Calculations on tetragonal Zn$_{3}$Pt$_{12}$Rh in P4/mmm with r2SCAN yield an elastic constant C$_{11}$ of 320 GPa, an elastic constant C$_{12}$ of 206 GPa, an elastic constant C$_{13}$ of 204 GPa, an elastic constant C$_{33}$ of 322 GPa, an elastic constant C$_{44}$ of 102 GPa and an elastic constant C$_{66}$ of 104 GPa.
Calculations on ZnAl2Te3Se in P1 with r2SCAN+rVV10 yield an elastic constant C$_{45}$ of -0.2 GPa, an elastic constant C$_{46}$ of -0.1 GPa and an elastic constant C$_{56}$ of 0.5 GPa.
Calculations on Sc3NiC4 in Immm with r2SCAN yield an elastic constant C$_{44}$ of 133 GPa, an elastic constant C$_{55}$ of 122 GPa and an elastic constant C$_{66}$ of 136 GPa.
With r2SCAN, we obtain for HfV4Mo in F-43m an elastic constant C$_{11}$ of 216 GPa, an elastic constant C$_{12}$ of 172 GPa and an elastic constant C$_{44}$ of 27.8 GPa.
With r2SCAN+U, we obtain for rhombohedral WCrF$_{6}$ in R$\bar{3}$ an elastic constant C$_{15}$ of -12.9 GPa.
Calculations on rhombohedral SmRbS$_{2}$ in R$\bar{3}$m with r2SCAN+rVV10 yield an elastic constant C$_{11}$ of 91.7 GPa, an elastic constant C$_{12}$ of 25.3 GPa, an elastic constant C$_{13}$ of 27.3 GPa, an elastic constant C$_{33}$ of 78.6 GPa, an elastic constant C$_{44}$ of 28.9 GPa and an elastic constant C$_{14}$ of 11.0 GPa.
With r2SCAN, we obtain for orthorhombic TlYb$_{2}$ in Pnma an elastic constant C$_{11}$ of 42.7 GPa, an elastic constant C$_{12}$ of 28.4 GPa, an elastic constant C$_{13}$ of 20.1 GPa, an elastic constant C$_{22}$ of 70.6 GPa, an elastic constant C$_{23}$ of 29.1 GPa and an elastic constant C$_{33}$ of 71.6 GPa.
With r2SCAN, we obtain for Ca3CoC4 in C2/m an elastic constant C$_{44}$ of 47.2 GPa, an elastic constant C$_{55}$ of 37.5 GPa, an elastic constant C$_{66}$ of 11.6 GPa, an elastic constant C$_{15}$ of -49.9 GPa, an elastic constant C$_{25}$ of 11.4 GPa and an elastic constant C$_{35}$ of 18.9 GPa.
Calculations on triclinic Na1 P2 S6 Y1 in P-1, #2 with r2SCAN yield an elastic constant C$_{44}$ of 23.0 GPa, an elastic constant C$_{55}$ of 14.7 GPa, an elastic constant C$_{66}$ of 13.7 GPa, an elastic constant C$_{14}$ of -3.4 GPa, an elastic constant C$_{15}$ of 2.7 GPa and an elastic constant C$_{16}$ of -2.1 GPa.
With r2SCAN, we obtain for Ca2GaVO6 in P21/c an elastic constant C$_{11}$ of 315 GPa, an elastic constant C$_{12}$ of 126 GPa, an elastic constant C$_{13}$ of 132 GPa, an elastic constant C$_{22}$ of 307 GPa, an elastic constant C$_{23}$ of 128 GPa and an elastic constant C$_{33}$ of 317 GPa.
Calculations on CuIrS2 in P21/m with r2SCAN yield an elastic constant C$_{11}$ of 166 GPa, an elastic constant C$_{12}$ of 56.9 GPa, an elastic constant C$_{13}$ of 69.2 GPa, an elastic constant C$_{22}$ of 166 GPa, an elastic constant C$_{23}$ of 70.5 GPa and an elastic constant C$_{33}$ of 263 GPa.
Calculations on orthorhombic GaLa$_{2}$ in Pnma with r2SCAN yield an elastic constant C$_{44}$ of 18.8 GPa, an elastic constant C$_{55}$ of 18.9 GPa and an elastic constant C$_{66}$ of 18.5 GPa.
With r2SCAN, we obtain for Mo2CrGa in Ama2 an elastic constant C$_{11}$ of 385 GPa, an elastic constant C$_{12}$ of 94.5 GPa, an elastic constant C$_{13}$ of 99.5 GPa, an elastic constant C$_{22}$ of 347 GPa, an elastic constant C$_{23}$ of 130 GPa and an elastic constant C$_{33}$ of 319 GPa.
With r2SCAN+U, we obtain for CaFeV(P2O7)2 in P1 an elastic constant C$_{11}$ of 130 GPa, an elastic constant C$_{12}$ of 39.0 GPa, an elastic constant C$_{13}$ of 36.9 GPa, an elastic constant C$_{22}$ of 113 GPa, an elastic constant C$_{23}$ of 52.9 GPa and an elastic constant C$_{33}$ of 106 GPa.
Calculations on tetragonal NbTaHf in I4mm with r2SCAN yield an elastic constant C$_{11}$ of 220 GPa, an elastic constant C$_{12}$ of 95.4 GPa, an elastic constant C$_{13}$ of 114 GPa, an elastic constant C$_{33}$ of 220 GPa, an elastic constant C$_{44}$ of 38.0 GPa and an elastic constant C$_{66}$ of 54.1 GPa.
With r2SCAN+U, we obtain for Ca6Co3ScO12 in C2 an elastic constant C$_{44}$ of 65.1 GPa, an elastic constant C$_{55}$ of 107 GPa, an elastic constant C$_{66}$ of 70.5 GPa, an elastic constant C$_{15}$ of 38.6 GPa, an elastic constant C$_{25}$ of -12.7 GPa and an elastic constant C$_{35}$ of 11.8 GPa.